Calculated properties

r2SCAN+rVV10 run on GeSe [Cmcm] finished: ΔE_hull = 79 meV atom⁻¹, E_coh = 3.54 eV/atom, D_calc = 5.54 g/cm3 [lab value: GeSe (Pnma): cohesive energy 642 kJ/mol (heats of formation); GeSe (orthorhombic, Pnma): density 5.6 g/cm³ (298 K)]
r²SCAN run on Zr5Fe4Rh [P4/mmm] finished: interband part of Im ε(ω) at a photon energy of 3 eV = 17, interband part of Im ε(ω) at a photon energy of 5 eV = 12
r2SCAN+rVV10 run on C20H18N2O8 [P-1] finished: electron effective mass = 3.10 mₑ
r²SCAN run on HfRuRh2B [P4/mmm] finished: volume per atom = 13.7 Å³ per atom
r²SCAN run on CaMnCoAs2 [Cm] finished: density of electronic states at εF = 0.32 per eV per atom
r²SCAN run on MgNi4Zn8 [I4/mmm] finished: bare plasma frequency ωpl = 6.31 eV, vF,rms = 7.36 ×10⁵ m/s, ρ0 × λ = 9.44 ×10⁻¹⁶ Ω m², minimum plasma energy ħω_p = 4.77 eV, maximum plasma frequency = 6.95 eV, product of bulk resistivity and mean free path (ρ0λ) along the optimal axis = 7.79 ×10⁻¹⁶ Ω m²
r²SCAN run on Sc5Pd4Zn [P4/mmm] finished: real part ε1 of the complex permittivity for 633 nm light = -5.1, imaginary part of the dielectric function at 633 nm = 6.8
r²SCAN run on Mg3Ni2PtIn3 [P-62m] finished: absorption cross section per particle volume (C_abs/V) for a small sphere immersed in water, 400 to 700 nm = 13 μm²/μm³, absorption cross section per particle volume (C_abs/V) for a small sphere immersed in water, 700 to 1350 nm = 5.0 μm²/μm³